Calculated properties

At the r2SCAN level, Li2O2Pd (space group #71) shows a density of 4.89 g/cm³, an energy above competing phases of -37 meV/atom and a cohesive energy of 4.08 eV/atom. Experimentally, it has a density of 4.85 g/cm³ (Li2CuO2 type, single crystal, X-ray density, single-crystal X-ray diffraction).
According to r2SCAN, CaRh3Si2 (space group Imma) has a density of 7.06 g/cm³, an energy above competing phases of -19 meV/atom, a cohesive energy of 5.62 eV/atom and a states at Fermi level of 0.34 per eV per atom.
At the HSEsol level, Ag2CdSnSe2S2 (space group C2) shows a volume of 25.4 Å³/atom.
According to r2SCANh, Ba2Ge2Se5 (space group #62) has a volume of 30.4 Å³/atom.
According to derived from HSE06, and from the study of doping limits (r2SCAN, against HSE06's band edges), CdCu2GeS3Te (space group #8) has a span between the two doping limits of 0.61 eV.
According to HSE06, potassium metatitanate (space group #63) has a calculated least direct gap of 5.28 eV, a density of 3.02 g/cm³ and an energy above competing phases of -33 meV/atom. In the lab, K2TiO3 (Cmcm) shows a density of 3.1 g/cm³ (orthorhombic, 298 K).
According to r2SCAN, MgHg2CdTe4 (space group I-42m) has a density of 6.22 g/cm³, an energy above competing phases of 10 meV/atom and a cohesive energy of 2.10 eV/atom.
According to r2SCAN+U, Mg2O9V3 (space group #9) has a volume of 12.1 Å³/atom.
According to r2SCAN, B6Co12Pr (space group #166) has a volume of 9.9 Å³/atom.
According to r2SCAN, BiSe2Y4 (space group #63) has a bulk modulus of 71 GPa.
According to HSE06, Ca4GdO(BO3)3 (space group Cm) has a calculated band gap of 6.12 eV.
At the HSE06+D3 level, Cl9Cs3Hg2Mn (space group #166) shows a largest atomic moment of 4.49 μB, a magnetisation of 0.00 T and a lead of parallel spins over the best other order of -1 meV per magnetic atom.
According to r2SCAN, GdPb3 (space group #221) has a density of 11.23 g/cm³, an energy above competing phases of 5 meV/atom, a cohesive energy of 3.50 eV/atom and a states at Fermi level of 0.70 per eV per atom.
According to r2SCAN, a HfN6Sc3Ta2(011) slab (space group #63) has a work function of 3.87 eV.
At the r2SCAN level, HfW23N48 (space group C222) (remark: the magnetic order is undecided) shows a net moment of 0.03 μB/atom.
According to r2SCAN+rVV10, I6Na2Nb (space group #148) has an exfoliation energy of 12.2 meV/Å².
According to r2SCAN+rVV10, Cu2InSe3 (space group Cc) has a bulk modulus of 69 GPa.
According to HSE06, Cu2GeS4Sr (space group #154) has a calculated least direct gap of 2.51 eV, a calculated band gap with spin-orbit coupling of 2.48 eV, a density of 4.11 g/cm³ and an energy above competing phases of -33 meV/atom. In the lab, Cu2GeS4Sr (trigonal) shows a band gap of 2.8 eV and a density of 4 g/cm³ (directly measured, not X-ray).
At the r2SCAN level, a dilute Bi solute in C2HfTa (space group #166) shows a heat of solution of Bi of 6.04 eV, a heat of solution of Bi at saturation of 6.04 eV and a change of volume by one atom of Bi of 8.3 Å³.
At the r2SCAN level, the neutral nitrogen vacancy (V_N) in HfN4YZr2 (space group #160) (N-rich growth conditions) shows a defect formation energy of 3.57 eV.
At the r2SCAN level, AgHg2AlSe4 (space group I-42m) shows a volume of 27.0 Å³/atom.
According to r2SCAN+rVV10, Bi2Pb4S7 (space group #63) has a density of 7.22 g/cm³, an energy above competing phases of 11 meV/atom and a cohesive energy of 3.58 eV/atom.
According to HSE06+D3, the neutral selenium vacancy (V_Se) in hafnium triselenide (space group #11) has a change of the net moment by a vacancy of 0.00 μB.
According to r2SCAN+rVV10, As4BeSi2Zn (space group #82) has a density of 4.47 g/cm³, an energy above competing phases of 10 meV/atom and a cohesive energy of 3.70 eV/atom.
At the r2SCAN level, a Co2Ga9Y3(010) slab (space group #71) shows a surface energy of 1.34 J/m2.
At the r2SCAN level, SrNi5P2 (space group Immm) shows a calculated band gap of 0.00 eV.
At the r2SCAN level, Na2O9W3 (space group #164) shows a volume of 12.2 Å³/atom.
According to HSE06+D3, Ag2GeHgSe2Te2 (space group #5) has a calculated band gap of 0.64 eV.
At the r2SCAN+U+rVV10 level, BaV3O8 (space group P21/m) shows an energy of formation of -2.66 eV/atom.
At the r2SCAN+rVV10 level, PbY5Te4 (space group I4/m) shows a volume of 29.4 Å³/atom.
According to r2SCAN, Er3CuAu2Al3 (space group P-62m) has a root-mean-square Fermi velocity of 4.87 10⁵ m/s.
According to r2SCAN, Co2In3La9 (space group #164) has a bulk modulus of 38 GPa.